Calculations on YCuO2(10-10) with a SrPd2(100) overlayer with r²SCAN+rVV10 (remark: this method failed a lab check: work of separation) yield a work of separation of 1.05 J/m2.